First-principles data

According to PBEsol, a neutral Ni vacancy in Heusler MnNi2Sb [Fm-3m] (32-atom cell) has a density of states within about 0.4 eV of the Fermi level of 0.574 states/eV per atom, a spin polarisation near the Fermi level of -11.76 %, a net spin moment of the cell of 31.09 μB and a largest spin moment on one atom of 3.516 μB.

At the r2SCAN level, O at the F position in AgTeF6 [P-31c, no. 163] (1 in 24) shows a density of states within about 0.4 eV of the Fermi level of 0.172 states/eV per atom.

At the r2SCAN level, Sr2RhPt3Si4 [P-4m2, no. 115] shows a density of states within about 0.4 eV of the Fermi level of 0.450 states/eV per atom.

According to PBEsol, Hf5ZrIr4Cu2 [C2/m, no. 12] (remark: doubtful: it relaxed to a cell whose proportions differ from the given one's by over 8%) has a density of states within about 0.4 eV of the Fermi level of 0.620 states/eV per atom and an energy of mixing from Zr3Ir2Cu and Hf3Ir2Cu in the Cmmm structure of -2.937 meV/atom.

According to HSE06, WC-type MoP has a density of states within about 0.4 eV of the Fermi level of 0.304 states/eV per atom.

According to r2SCAN-L, Pb substituting for Al (site 1 of 3) in Sr2MgAu3Al4 [C222] (1 in 12) has a density of states within about 0.4 eV of the Fermi level of 0.475 states/eV per atom.

According to r2SCAN, Ag at the Pd position (5-fold site) in Ba2PtPd3Ga4 [C222, no. 21] (1 in 9) has a density of states within about 0.4 eV of the Fermi level of 0.495 states/eV per atom.

At the r2SCAN level, TiTa2NbMo4 [R-3m, no. 166] shows a density of states within about 0.4 eV of the Fermi level of 0.956 states/eV per atom.

At the PBEsol level, a neutral vacancy on the Ti sublattice (8-fold site) in Ti5In3 [P6_3/mcm, no. 193] (32-atom cell) shows a density of states within about 0.4 eV of the Fermi level of 1.277 states/eV per atom.

According to r2SCAN, a neutral vacancy on the Pd sublattice in CaPdAlSi2 [I-4m2, no. 119] (45-atom cell) has a density of states within about 0.4 eV of the Fermi level of 0.207 states/eV per atom.

According to HSEsol, Fe at the Ti position in L21 TiCu2Al (1 in 8) has a density of states within about 0.4 eV of the Fermi level of 0.289 states/eV per atom, a spin polarisation near the Fermi level of 3.31 %, a net spin moment of the cell of 4.98 μB and a largest spin moment on one atom of 3.344 μB.

According to r2SCAN, Mg at the Ag position (site 2 of 4) in Ag4Cu5 [P3m1, no. 156] (6.25% Mg) has a density of states within about 0.4 eV of the Fermi level of 0.272 states/eV per atom.

According to mTASK, a neutral vacancy on the Pd sublattice (site 4 of 4) in Pd9AuSn2 [P4/mmm, no. 123] (24-atom cell) has a density of states within about 0.4 eV of the Fermi level of 0.632 states/eV per atom.

According to HSE06, a (001)-oriented surface of TiAs [P2_13, no. 198] (7.5 Å film) has a density of states within about 0.4 eV of the Fermi level of 0.599 states/eV per atom.

According to r2SCAN+rVV10, a neutral Ge-on-Ni antisite (11-fold site) in HfNi3Ge2 [P63/mmc] (36-atom cell) has a density of states within about 0.4 eV of the Fermi level of 0.471 states/eV per atom.

According to r2SCAN, Ir at the Cu position in Cu3AsS4 [P-43m, no. 215] (1 in 12) has a density of states within about 0.4 eV of the Fermi level of 0.344 states/eV per atom.

According to LAK, a neutral vacancy on the N sublattice in Zr3N2 [R-3c, no. 167] (30-atom cell) has a density of states within about 0.4 eV of the Fermi level of 0.521 states/eV per atom.

According to r2SCAN, Cs at the Ba position in Ba2Pd4CuSn3 [P-4m2, no. 115] (1 in 8) has a density of states within about 0.4 eV of the Fermi level of 0.541 states/eV per atom.

At the r2SCAN+SOC level, a neutral W-on-Br antisite (site 1 of 2) in Cs2WClBr5 [I4mm, no. 107] (36-atom cell) shows a density of states within about 0.4 eV of the Fermi level of 0.539 states/eV per atom.

According to v2-sregTM, Pt at the Cu position in Au2CuIn2Sn [P-4m2, no. 115] (1 in 4) has a density of states within about 0.4 eV of the Fermi level of 0.386 states/eV per atom.

According to r2SCAN+D3(BJ)-ATM, a neutral vacancy on the Sb sublattice in Pt5SnSb [P4/mmm, no. 123] (28-atom cell) (remark: doubtful: the average over energy may be far from the value at the Fermi level itself, and can even change the other way) has a density of states within about 0.4 eV of the Fermi level of 0.356 states/eV per atom.

At the BEEF-vdW level, ZrTaCo2Ni2 [Imm2] (remark: doubtful: the average over energy may be far from the value at the Fermi level itself, and can even change the other way) shows a density of states within about 0.4 eV of the Fermi level of 1.286 states/eV per atom.

According to HSE06, a neutral vacancy on the O sublattice (next to 1 Ta and 2 V) in VTaO4 [I-4m2, no. 119] (30-atom cell) has a density of states within about 0.4 eV of the Fermi level of 0.093 states/eV per atom, a spin polarisation near the Fermi level of 57.54 %, a net spin moment of the cell of 11.67 μB and a largest spin moment on one atom of 2.023 μB.

According to r2SCAN, a neutral Li interstitial in Si5C3 [P3m1] (32-atom cell) has a density of states within about 0.4 eV of the Fermi level of 0.124 states/eV per atom.

At the rVV10 level, TiCoPdGa [F-43m, no. 216] shows a density of states within about 0.4 eV of the Fermi level of 0.847 states/eV per atom, a spin polarisation near the Fermi level of -7.80 % and a largest spin moment on one atom of 0.590 μB.

According to PBEsol, InAl5N3P3 [P3m1, no. 156] has a density of states within about 0.4 eV of the Fermi level of 0.104 states/eV per atom.

According to HSE06, W at the Zr position (site 1 of 3) in ordered Zr0.625Ti0.375N [P4/mmm, no. 123] (10% W) has a density of states within about 0.4 eV of the Fermi level of 0.305 states/eV per atom.

At the HSE06 level, the neutral H interstitial in BaScP2O8 [P-3m1, no. 164] (36-atom cell) shows a density of states within about 0.4 eV of the Fermi level of 0.447 states/eV per atom.

According to HSE06, WAl3 [C2/m, no. 12] has a density of states within about 0.4 eV of the Fermi level of 0.109 states/eV per atom.

At the r2SCAN level, a neutral H interstitial in HfPdSn [P63mc] (36-atom cell) shows a density of states within about 0.4 eV of the Fermi level of 0.224 states/eV per atom.

At the r2SCAN level, CoFe [P-6m2, no. 187] shows a density of states within about 0.4 eV of the Fermi level of 0.979 states/eV per atom, a spin polarisation near the Fermi level of -73.55 % and a largest spin moment on one atom of 2.757 μB. In experiments on CoFe (Pm-3m), the ordered moment is 2.9 μB (for Fe, ordered alloy, neutron diffraction and magnetometer).

At the MS1 level, a neutral vacancy on the Te sublattice (site 2 of 3) in Sc5Te8 [C2/m, no. 12] (26-atom cell) shows a density of states within about 0.4 eV of the Fermi level of 0.033 states/eV per atom.